Calculated properties

## adsorbate-free RuO₂(110), ordered monolayer of the thiol C6H6S (R-SH → RS* + H*, R = phenyl, H* on a surface anion), packing density 2.55 molecules/nm², 1 per supercell
rev-vdW-DF2 results
remark: this kind of calculation missed its lab check; r2SCAN+rVV10's magnetism here may be an artefact; without spin, though the layer may be magnetic
height of the monolayer's topmost atom above that of the uncoated surface, excluding hydrogen atoms: 3.5 Å

## palladium (111) surface, bare before adsorption, with 11.4 × 10¹⁴ F atoms/cm² adsorbed, 0.79 nm² supercell
rev-vdW-DF2//r²SCAN+rVV10 results
remark: a rebuilt layer, which a real surface needn't reach; its electronic state is in doubt; r2SCAN+rVV10 missed its lab check on level shifts; r2SCAN+rVV10's magnetism here may be an artefact
work function: 6.78 eV
Δφ vs. the unmodified surface: 1.28 eV

## gaseous Rh(OAc)3, name: tris(acetato)rhodium
G0W0@ωB97X-D3(BJ)//ωB97X-D3(BJ) results
remark: not checked against measurements
IE of occupied level 1, numbered from the top with degenerate levels merged: 9.3 eV
IE of occupied level 2, numbered from the top with degenerate levels merged: 9.7 eV
IE of occupied level 3, numbered from the top with degenerate levels merged: 10.8 eV
IE of occupied level 4, numbered from the top with degenerate levels merged: 11.3 eV
IE of occupied level 5, numbered from the top with degenerate levels merged: 12.1 eV
IE of occupied level 6, numbered from the top with degenerate levels merged: 12.6 eV

## amorphous In-Ga-Zn oxide (In:Ga:Zn = 1:3:6), O atom (bonded to 1 Ga and 2 Zn; 2.80 Å from the defect) at an O vacancy holding two H (charge 0; as two H on metals; the missing O was bonded to 4 Zn; nearest metals Zn at 1.8 Å, Zn at 2.1 Å, Zn at 2.4 Å, Zn at 2.8 Å and Ga at 3.4 Å)
LAK on r²SCAN geometries results
remark: such values missed their lab check; a learned potential made the glass
¹⁷O quadrupole coupling C_Q (eQV_zz/h): 3.26 MHz

## polar orthorhombic ZrO₂ (space group 29) with cation-site Sc at 12.5% and compensating O vacancies on 3.12% of the O sublattice, (001) thin film, -2% epitaxial strain, one Zr₂₈Sc₄O₆₂ SQS supercell, lowest unconstrained path found for ferroelectric switching of 32 f.u.
PBEsol results
remark: not checked against measurements; the polar phase is strongly distorted; the path passes a structure below both polar states; its saddle is one of uniform reversal
ferroelectric switching barrier: 6.9 meV per formula unit

## anatase TiO₂ (I41/amd) with Ce at 3.12% of the Ti positions and a dopant density of 9.1 × 10²⁰ /cm³, neutral dopants arranged periodically, fixed undoped r2SCAN cell, without spin-orbit interaction
TASK on r²SCAN geometries results
remark: not checked against measurements
free carriers per dopant in the host bands: 0.00

## α-quartz silicon dioxide, F-Sn pair (F_{O}–Sn_{Si}), total spin moment of 0 μB in the +1 charge state and 1 μB in the 0 charge state, with a metastable structure in the +1 charge state
DD-r²SCAN results
remark: it has rearranged away from the named sites; one vibration describes it poorly; such barriers missed their lab check, and real ones can be far lower
Marcus barrier for conduction-band electron capture by the +1 charge state: 0.91 eV
activation barrier for capture of a hole at charge 0, Marcus model: 1.08 eV

## cubic zinc-blende Zn₀.₆₇Mg₀.₃₃O with Ce substituted on 4.17% of the cation sites and 4.17% of the cation sites left vacant for charge compensation, fully relaxed, single Zn₂₈Mg₁₆Ce₂O₄₈ SQS
HSE06 on r²SCAN+rVV10 geometries results
remark: not checked against measurements
energy referenced to the wurtzite polymorph: 31.9 meV per formula unit

## gaseous NbFCl, name: chlorofluoroniobium
G0W0@ωB97X-D3(BJ)//ωB97X-D3(BJ) results
remark: not checked against measurements
IE of occupied level 7, numbered from the top with degenerate levels merged: 24.5 eV
IE of occupied level 8, numbered from the top with degenerate levels merged: 35.4 eV

## β-ZrF₄ (100) surface, ligand transfer F* + SiFCl3 → Cl* + SiF2Cl2, which hands Cl to a top Zr atom (originally bonded to 6 F), 1.54 nm² supercell
transition-state theory on rev-vdW-DF2//r²SCAN+rVV10 results
remark: r2SCAN+rVV10 missed its lab check on barriers
log10 of the reaction rate per free site (s⁻¹) from the gas at 1 Torr and 150 °C: -6.9
log10 of the reaction rate per free site (s⁻¹) from the gas at 1 Torr and 250 °C: -5.6
log10 of the reaction rate per free site (s⁻¹) from the gas at 1 Torr and 350 °C: -4.7
lg(k/s⁻¹) at 150 °C, reactant already adsorbed: 0.0
lg(k/s⁻¹) at 250 °C, reactant already adsorbed: 2.2
lg(k/s⁻¹) at 350 °C, reactant already adsorbed: 3.8

## w-aluminum nitride, Ge-Zr pair (Ge_{Al}–Zr_{Al}), charge +1, spin 1/2, about Cs symmetry, nucleus: Zr with 5 N at 2.04 to 2.71 Å, part of the defect and with the most spin
HSE06 results
remark: hardly checked against measurements for such a metal; this charge is never the stable one; much of the isotropic part may be the PAW potential's error; the isotropic part is numerically unsure by about 3 MHz; the orbital term is left out, and may be large; the isotropic part lacks core polarization
A(⁹¹Zr) principal value (smallest in magnitude): 50.8 MHz
A(⁹¹Zr) principal value (middle in magnitude): 61.8 MHz
largest-magnitude principal value of the ⁹¹Zr hyperfine tensor: 116 MHz

## 2H-molybdenum disulphide, vacancy-H pair (V_{S}–Hᵢ), 2H polytype, at the measured lattice, charge +1, C3v symmetry, local vibrational mode: the 2nd highest of 2, 2-fold degenerate
HSE06 results
harm. freq.: 794 cm-1

## a-In–Ga–Zn–O with cation ratio In:Ga:Zn = 4:1:1, In atom (bonded to 6 O at 2.07 to 2.49 Å), defect-free, melt-quenched sample 7
HSE06 on r²SCAN geometries results
remark: such values missed their lab check, which had only other elements; a learned potential made the glass
¹¹⁵In quadrupolar coupling constant C_Q: 229 MHz

## a-In–Ga–Zn–O with cation ratio In:Ga:Zn = 2:1:2, O atom (bonded to 2 In, 1 Ga and 1 Zn; 3.81 Å from the defect) at interstitial H (charge +1; as a hydroxyl; nearest metals Ga at 2.4 Å, Zn at 2.4 Å, Ga at 2.9 Å, Zn at 3.0 Å and In at 3.3 Å)
r2SCAN results
remark: such values missed their lab check; a learned potential made the glass
¹⁷O quadrupole coupling C_Q (eQV_zz/h): 2.80 MHz
asymmetry parameter of the nuclear quadrupole interaction: 0.43

## reaction Ir(EtCp)(cod)* → Ir(cyclo[CCH2CH2CHCHCH2CH2CH])(EtCp)* + H* on Ir(211) precovered with 5.5 H per nm², 1.82 nm² cell, cod: 1,5-cyclooctadiene
harmonic transition-state theory on optB88-vdW//rev-vdW-DF2 results
remark: the same calculation in rev-vdW-DF2 missed its lab check on clean surfaces' barriers; an adsorbate's ring lies on the surface, and has nearly left its metal; the barrier may be far too high, as the path may not begin at the reactant's lowest pose; may be too fast, as any rise to the separated fragments isn't counted
200 °C forward rate constant, log10(k/s⁻¹): 6.1
300 °C forward rate constant, log10(k/s⁻¹): 7.4
400 °C forward rate constant, log10(k/s⁻¹): 8.3

## a-InGaZnO₄ surface at a coverage of 6.9 OH/nm², band of the bend of OH bonded to Ga and In (mixed with the Ga-O stretch of OH bonded to Ga and In; the lower in wavenumber of 2 such; one mode per cell) at the reacting site after the step O-MoO2Cl* + H2O → O-MoO2(OH)* + HCl (earlier: MoO2Cl2 binds at O-H and loses Cl as HCl), 1.2 nm² surface cell
rev-vdW-DF2 results
remark: such values missed their lab check in r2SCAN+rVV10; one small patch, and a learned potential made the glass; the product may have lower forms
harm. freq.: 590 cm-1

## initially bare diamond(100), with symmetric dimers (2×1), after adsorbing 15.8 HF per nm², removal of one surface atom as CF4(g), 1.01 nm² supercell
RPBE//r²SCAN+rVV10 results
remark: not checked against measurements; an upper bound; r2SCAN+rVV10's magnetism here may be an artefact
minimum removal energy over the sites sampled, any ligands coming from the surface: 4.12 eV

## beta-silicon nitride, Rh dopant on a Si site (Rh_{Si}), charge 0, spin 1/2, about Cs symmetry, nucleus: Si with 4 N at 1.71 to 1.75 Å, 2.96 Å from the atom with the most spin, mean of 2 alike
PBEsol on HSE06 geometries results
remark: the isotropic part lacks core polarization
Fermi-contact hyperfine coupling a for silicon-29: -9.31 MHz
silicon-29 dipolar hyperfine coupling constant (A∥ − A_iso)/2: -0.88 MHz

## a-In–Ga–Zn–O with cation ratio In:Ga:Zn = 1:2:1, Ga atom (bonded to 5 O at 1.82 to 2.28 Å), defect-free, melt-quenched sample 6
r2SCAN results
remark: such values missed their lab check; a learned potential made the glass; the sign means little, as η is near 1
⁷¹Ga quadrupolar coupling constant C_Q: 26.0 MHz
asymmetry parameter of the nuclear quadrupole interaction: 0.98

## Y,F-codoped t-Hf₀.₅Zr₀.₅O₂ (P42/nmc) with 3.12% Y on the cation sublattice and 1.56% F on the anion sublattice, fully relaxed, single Zr₁₆Hf₁₅YO₆₃F SQS
HSE06 results
remark: not checked against measurements
one third of the trace of the optical dielectric tensor: 4.55

## hexagonal titanium silicocarbide (P6₃/mmc, No. 194), vacancy-mediated Y diffusion, Si-site substitutional–vacancy pair, vacancy also on the Si site
r2SCAN results
remark: not checked against measurements
vacancy–solute binding energy, positive for attraction: -0.10 eV

## gaseous Mg(NCO)2, name: bis(isocyanato)magnesium
PBE0-D3(BJ)//ωB97X-D3(BJ) results
remark: not checked against measurements; this method's vertical and adiabatic electronic energies are in an impossible order, so at least one is poor
vertical IE: 10.16 eV
IE_ad: 10.22 eV

## F-covered monoclinic ZrO₂(1̄11), 18.0 F atoms/nm², ligand transfer F* + Al(C2H5)3 → C2H5* + AlF(C2H5)2, which hands C2H5 to a top Zr atom (originally bonded to 5 F and 3 O), 1.33 nm² supercell
rev-vdW-DF2//r²SCAN+rVV10 results
remark: not checked against measurements; the starting site has a lower form; the surface is metastable, as it has a lower form
lowest bound-state energy found, referenced to the separated reactants: -1.57 eV
ΔE_reaction, most strongly bound state found to noninteracting products: 1.66 eV

## rutile germania, As-F pair (As_{Ge}–F_{O}), charge +1, spin 1/2, about Cs symmetry, nucleus: O with 2 Ge at 1.88 to 1.89 Å and 1 As at 1.93 Å, 1.93 Å from the atom with the most spin, mean of 2 alike
DD-PBE0 on HSE06 geometries results
remark: this charge is never the stable one
¹⁷O isotropic hyperfine coupling constant: -116 MHz
anisotropic ¹⁷O hyperfine coupling constant b (A∥ = a + 2b): -15.9 MHz
quadrupolar coupling constant χ of oxygen-17: 8.21 MHz
Voronoi atomic spin population ρ: 0.098 electrons

## rutile TiO2 (P42/mnm), interstitial Mo
G0W0 from r²SCAN + r²SCAN relaxation energies results
remark: a lower state may be missing; less sure for a partly filled d or f shell; the host's gap is unsure; not converged with the cell's size; not checked against measurements
ε(+1/0) − Ev: 2.69 eV

## h-boron nitride (P6₃/mmc, No. 194), Be-N pair (Be_{B}–N_{B}), at the measured lattice, charge -1, atom: N with 3 N at 1.42 to 1.50 Å, part of the defect
PBEsol ΔSCF on r²SCAN geometries results
remark: such values missed their lab check
ΔBE(N 1s) vs. defect-free bulk: 2.33 eV

## cubic scandia (Ia3̄, No. 206), interstitial Mn atom (Mnᵢ)
HSE06 results
remark: this charge state isn't settled
Mn–O nearest-neighbour bond length for charge +4: 1.90 Å
Mn–O nearest-neighbour bond length for charge +3: 1.93 Å
Mn–O nearest-neighbour bond length for charge +2: 2.12 Å
Mn–O nearest-neighbour bond length for charge +1: 2.16 Å
Mn–O nearest-neighbour bond length for charge 0: 2.20 Å

## MgO (Fm-3m), B on Mg's site next to Na on Mg's site, charge -1, spin 1/2, about Cs symmetry, nucleus: O with 6 Mg at 2.05 to 2.12 Å, 4.2 Å from the atom with the most spin, mean of 2 alike
HSE06 results
atomic p spin population ρp (PAW sphere): 0.001 electrons

## cubic gallium(III) arsenide, Si-vacancy pair (Si_{Ga}–V_{Ga}), charge -2, Cs symmetry, local vibrational mode: the 3rd highest of 3
r2SCAN results
harm. freq.: 353 cm-1
vibrational wavenumber in the harmonic approximation using a cell with 64 sites and a single k point: 347 cm-1
ω_harm (defect ²⁸Si → ³⁰Si): 343 cm-1

## hydroxylated α-Al₂O₃(0001) slab bearing 15.3 bridging OH per square nanometer of surface, band of the antisymmetric C-H stretch of CH3 bonded to Si (4 modes per cell) at the reacting site before the step O-H* + O-SiMe2(NMe2)* → (O)2SiMe2* + HNMe2 (earlier: SiMe2(NMe2)2 binds at O-H and loses NMe2 as HNMe2), 1.4 nm² surface cell
rev-vdW-DF2 results
average interatomic distance in the bonds that stretch: 1.103 Å

## RuAl (Pm-3m), randomly placed W atoms on Al sites, 6.1 per 100 lattice sites, or 12% of the Al sites, atoms at rest, averaged over directions
LDA + Kubo-Greenwood on PBEsol geometries results
residual resistivity ρ0: 32.9 micro-ohm cm
concentration-normalised residual resistivity of the defects: 5.4 μΩ cm per % of sites

## interstitial fluorine in amorphous Ga₂O₃, mean of the values at the individual sites
HSE06 (relaxed in HSE06) results
remark: a learned potential made the glass; not checked against measurements; a lower hop is often missed; one hop doesn't show how mobile it is
minimum hopping barrier Eb of F in charge state -1: 0.98 eV